Computed values

rev-vdW-DF2 gives the reaction Ru(chd)* + O* → Ru(cyclo[CH2CHCHCHCHCH])* + OH* on Ru(10-15) (chd: 1,3-cyclohexadiene) (remark: this method puts whole depositions too far uphill) an energy change of the surface reaction, each species adsorbed on its own of -0.03 eV.
optB88-vdW//rev-vdW-DF2 gives the reaction CH3NH* → CH3* + NH* on Mo(321) (remark: not checked against measurements) an energy change of the surface reaction, each species adsorbed on its own of -0.86 eV.